Crystal, Symmetry, Case, Method, Result
GaAl3N3As, "Pm, no. 6", -, DFT (PBEsol), wavenumber of the lowest-lying optical phonon at the Brillouin zone centre (negative if imaginary) 94.81 cm^-1
Ga5AlN6, "P3m1, no. 156", -, r2SCAN+SOC, volume per atom 11.2 Å^3/atom
AlGaP2O8, "Cm, no. 8", lattice parameters set to AlGaV2O8 values, DD-r2SCANH+SOC, computed direct band gap 5.342 eV
SrMgScPt2, "I-4m2, no. 119", -, BLYP, ΔE_f -1.15 eV/atom
Zn4TeS3, "Pm, no. 6", -, r2SCAN+rVV10, hole effective mass (harmonic mean over directions) 0.355 m_e
Ba2TaVN6, "Amm2, no. 38", -, r2SCAN meta-GGA, ΔE_f -0.95 eV/atom
Hf2N, Pnnm, -, optPBE-vdW, ΔE_f -1.32 eV/atom
HgCd2STe2, "Cm, no. 8", -, B3LYP, computed bandgap 1.13 eV